Calculated properties

FeSi16C15 (Cm) / r2SCAN / density 3.37 g/cm³ / energy above competing phases 161 meV/atom / cohesive energy 6.19 eV/atom
Sb2TeSe2 (R3m) / G₀W₀@r2SCAN (with r2SCAN's spin-orbit coupling added) / theoretical least direct gap by G0W0 with spin-orbit coupling 0.28 eV / theoretical excess of the least direct gap over the band gap by G0W0 with spin-orbit coupling 0.00 eV
Li6O2Te (10-11) (P-31m) / r2SCAN / semilocal ionisation energy 4.61 eV / semilocal electron affinity 1.33 eV
FeSbO4 (P2/c) / HSE06 / theoretical least direct gap 3.82 eV / density 5.44 g/cm³ / energy above competing phases 44 meV/atom [experimental value: FeSbO4 (rutile, P42/mnm): density 6 g/cm³ (powder)]
AlGa3Ni3 (110) (Ia-3d) / RPBE / adsorption energy of H by RPBE -0.18 eV
NbNi5 (F-43m) / r2SCAN / root-mean-square Fermi velocity 2.69 10⁵ m/s / plasma frequency along a 3.12 eV / plasma frequency along b 3.12 eV / plasma frequency along c 3.12 eV
InSe (R-3m) / rev-vdW-DF2 / net magnetic moment 0.0 μB per atom
AlScY (P63/mmc), N interstitial / r2SCAN / binding energy of one added N atom 3.28 eV / volume that one added N atom takes up 17.9 Å³ / change of the cell's net moment with one N atom added -9.68 μB
ordered Zr3Ge0.5Si0.5 (210) (P-4) / r2SCAN / surface energy 1.8 J/m²
Ni2FeSb (P4/nmm) / r2SCAN / bulk modulus 58 GPa
LiGeSi7 (P-43m) / HSE06 / density 2.72 g/cm³
Sb3NF6 (R3) / HSE06 / theoretical least direct gap 5.20 eV / theoretical band gap with spin-orbit coupling 5.01 eV
alpha-Fe2O3 (R-3c) / PBEsol / bulk modulus 174 GPa [experimental value: bulk modulus 199 GPa (hematite, isothermal, pressure derivative assumed 4, powder XRD)]
La2LiAsO6 (R-3) / HSE06 / net magnetic moment 0.0 μB per atom
Ca4ZnO5 (I4/m) / r2SCAN / formation energy -2.8 eV per atom
In4Cu4PTe7 (F-43m) / r2SCAN / volume 29 Å³ per atom